Calculated properties

rVV10 predicts that a free-standing 2D crystal of chromium selenide bromide (space group Pmmn, No. 59) (1L) has a net magnetic moment μ of 1.00 Bohr magnetons per atom.
hybrid DFT (HSE06) gives a (001) slab of Co4P2Zr (space group P42/mnm, No. 136) (d_slab = 5.2 Å) a net magnetic moment μ of 1.01 Bohr magnetons per atom.
DFT (r2SCAN) gives a (110) film of Co2GaAl (about 8 Å thick, with Mn for the outermost Al) a net magnetic moment μ of 0.88 Bohr magnetons per atom.
DFT (LDA) predicts that CeAl2Ge2 (space group P-3m1) has a net magnetic moment μ of 0.16 Bohr magnetons per atom.
DFT (PBEsol) predicts that Fe2O8Ti3 (space group C2/m, No. 12) has a net magnetic moment μ of 0.62 Bohr magnetons per atom.
DFT (PBEsol) predicts that Sr2CuF8 (space group C2/m) has a net magnetic moment μ of 0.09 Bohr magnetons per atom.
DFT (PBEsol) predicts that Co5MnTi4 (space group P4/mmm, No. 123) has a net magnetic moment μ of 0.71 Bohr magnetons per atom.
vdW-DF-cx predicts that In5ScTi4 (space group P4/mmm, No. 123) (remark: doubtful) has a net magnetic moment μ of 0.00 Bohr magnetons per atom.
DFT (PBEsol) gives the (100) surface of K2CuVS4 (space group Fddd) (5.3 Å film) a net magnetic moment μ of 0.12 Bohr magnetons per atom.
HISS gives CaMnSb2 (space group P4/nmm) (remark: not the ground state) a net magnetic moment μ of 1.16 Bohr magnetons per atom.
DFT (PBEsol) gives a (110) slab of MnRuSnTi (space group F-43m, No. 216) (d_slab = 8.7 Å) a net magnetic moment μ of 0.45 Bohr magnetons per atom.
DFT (r2SCAN) predicts that the (100) surface of Co3Pt (space group I4/mmm) (7.2 Å film) has a net magnetic moment μ of 1.57 Bohr magnetons per atom.
hybrid DFT (HSE06) predicts that a (110) slab of Co4NiPt (space group Pmm2, No. 25) (d_slab = 8.2 Å) has a net magnetic moment μ of 1.56 Bohr magnetons per atom.
DFT (PBEsol) gives the (100) surface of CaCo2As2 (space group P4/nmm) (6.1 Å film) a net magnetic moment μ of 0.00 Bohr magnetons per atom.
DFT (r2SCAN) predicts that Co2FePt3 (space group Cm, No. 8) has a net magnetic moment μ of 1.30 Bohr magnetons per atom.
BLYP gives the (11-20) surface of Ru2CoNi2Al3 (space group R3m) (8.2 Å film) a net magnetic moment μ of 0.32 Bohr magnetons per atom.
DFT (LDA) predicts that the (110) surface of RhCo4Ga5 (space group P4/mmm) (8.2 Å film) has a net magnetic moment μ of 0.00 Bohr magnetons per atom.
DFT (PBEsol) gives a (10-10) slab of GeMnSc (space group P-62m, No. 189) (d_slab = 11.3 Å) a net magnetic moment μ of 0.78 Bohr magnetons per atom.
DFT (r2SCAN) predicts that a (110) slab of Au3TiZn2 (space group P4/mmm, No. 123) (d_slab = 8.6 Å) has a net magnetic moment μ of 0.20 Bohr magnetons per atom.
vdW-DF-C09 predicts that a (100) slab of Al2B2Co3 (space group Cmmm, No. 65) (d_slab = 4.4 Å) has a net magnetic moment μ of 0.12 Bohr magnetons per atom.
hybrid DFT (HSE06) predicts that the (111) surface of Y2FeGa6 (space group Fm-3m) (9.9 Å film) has a net magnetic moment μ of 0.27 Bohr magnetons per atom.
DFT (LDA) gives Cr2Hf3Mn6Zr (space group R3m, No. 160) a net magnetic moment μ of 0.23 Bohr magnetons per atom.
DFT (r2SCAN) predicts that TiTaCo2Ni4 (space group Pmm2) has a net magnetic moment μ of 0.31 Bohr magnetons per atom.
DFT (r2SCAN) predicts that FeTaTi2 (space group I4/mmm, No. 139) has a net magnetic moment μ of 0.12 Bohr magnetons per atom.